DFT results

clean NiSi(010) slab (Miller indices referred to the Pnma cell with b shortest), I atom (bonded to Ti, and to Si of the surface) of intact adsorbed TiI4, surface coverage 0.89 nm⁻² / r2SCAN on r2SCAN+rVV10 geometries (remark: the thin slab distorts; the surface is metastable, as it has a lower form; partly dissociated, with a bond stretched by over 18%; at best metastable, as a reacted form is lower) / Bader charge of I (ground state): -0.41 e / Bader charge of I (with the core hole, counting its charge): -0.01 e / adsorbate's gain of Bader electrons with the core hole (which overstates the charge transfer): 0.70
orthorhombic iridium monosilicide in Pnma, I hopping between interstitial positions, at rest I takes a site of Si and pushes that atom out, at the highest saddle for diffusion within the (100) plane, I next to 2 Ir and 5 Si, host Ir/Si displaced off the lattice sites / r2SCAN meta-GGA / Bader charge of I: 0.05 e / Bader volume of I: 20.1 Å³
clean W(110) surface, I atom (bonded to C, and to 2 W of the surface) of intact adsorbed EtI, surface coverage 0.88 nm⁻² / r2SCAN on r2SCAN+rVV10 geometries (remark: at best metastable, as a reacted form is lower) / Bader charge of I (ground state): -0.06 e / Bader charge of I (with the core hole, counting its charge): 0.10 e / adsorbate's gain of Bader electrons with the core hole (which overstates the charge transfer): 0.80
hydroxylated hexagonal La2O3(0001), with 10.0 OH per nm², I atom (in H2ISi; bonded to Si) of reacted SiH2I2 (split into H2ISi (on O) and I (on La)), coverage 0.83 per nm² / r2SCAN on r2SCAN+rVV10 geometries (remark: one of several forms of this termination; the surface is metastable, as it has a lower form; other products may be lower; a little less sure, as it converged slowly) / Bader charge of I (with the core hole, counting its charge): 0.10 e / adsorbate's gain of Bader electrons with the core hole (which overstates the charge transfer): 0.16
hydroxylated monoclinic ZrO2(-111), with 4.5 bridging OH per nm², I atom (bonded to C, and to Zr of the surface) of intact adsorbed EtI, coverage 0.75 per nm² / r2SCAN on r2SCAN+rVV10 geometries / Bader charge of I (ground state): 0.00 e / Bader charge of I (with the core hole, counting its charge): 0.46 e / adsorbate's gain of Bader electrons with the core hole (which overstates the charge transfer): 0.15